Computed values

CuGaCl₄ (#33)
functional: r2SCAN + SOC
VB spin splitting: 0.00 meV
conduction-electron spin splitting: 0.00 meV

Rb2Tl2GeO4 (P21/m)
functional: r2SCAN + SOC
VB spin splitting: 0.00 meV
spin-splitting parameter α of the valence band: 0.00 eV Å
conduction-electron spin splitting: 0.00 meV
linear spin-splitting coefficient of the conduction band: 0.00 eV Å

AlTeS₃ (#14)
functional: r2SCAN + SOC
VB spin splitting: 0.00 meV
spin-splitting parameter α of the valence band: 0.00 eV Å
conduction-electron spin splitting: 0.00 meV
linear spin-splitting coefficient of the conduction band: 0.00 eV Å

K₂ZnPH (#11)
functional: r2SCAN + SOC
VB spin splitting: 0.00 meV
spin-splitting parameter α of the valence band: 0.00 eV Å
conduction-electron spin splitting: 0.00 meV
linear spin-splitting coefficient of the conduction band: 0.00 eV Å